First-principles data

(101)-oriented Ca₄PtAu surface [P4/mmm, No. 123], 16.2 Å thick layer by r2SCAN+D3(BJ) => surface energy 0.62 J/m2
(100)-oriented TaW₄ surface [I4/m, No. 87], 7.1 Å thick layer by r²SCAN => surface energy 3.86 J/m2
Ta2Si [I4/mcm], (100) surface, 9.2 Å film by r²SCAN => surface energy 3.38 J/m2
(100)-oriented Hf₂AlSi₂ surface [Immm, No. 71], 5.7 Å thick layer by PET-OMat-S (machine-learned potential) => surface energy 1.68 J/m2
(100)-oriented Ta₄MoC₄ surface [I4/m, No. 87], 3.5 Å thick layer by HSE06 (remark: doubtful: it includes the strain energy of another functional's geometry) => surface energy 3.09 J/m2
(111)-oriented Cs₂PoI₆ surface [Fm3̄m, No. 225], 13.5 Å thick layer by HSE06 => surface energy 0.04 J/m2
(010)-oriented Ca₂RuSi₂ surface [C2/m, No. 12], 4.3 Å thick layer by HSE06 (remark: doubtful: it includes the strain energy of another functional's geometry) => surface energy 1.19 J/m2
(110)-oriented MgAu₇Al₂ surface [I4/mmm, No. 139], 4.3 Å thick layer by PET-MAD-S 1.6 (machine-learned potential) => surface energy 0.79 J/m2
(110)-oriented CrB-type YGe surface, 15.8 Å thick layer by HSE06 (remark: doubtful: it includes the strain energy of another functional's geometry) => surface energy 1.62 J/m2
(001)-oriented RuGeSi surface [P4/nmm, No. 129], 21.5 Å thick layer by LDA (remark: doubtful: it includes the strain energy of another functional's geometry) => surface energy 1.31 J/m2
(101)-oriented CaY₂O₂ surface [I4/mmm, No. 139], 11.3 Å thick layer by LDA (remark: doubtful: it includes the strain energy of another functional's geometry) => surface energy 0.87 J/m2
(010)-oriented TaNiP surface [Pnma, No. 62], 3.6 Å thick layer by TM (remark: doubtful: it includes the strain energy of another functional's geometry) => surface energy 2.58 J/m2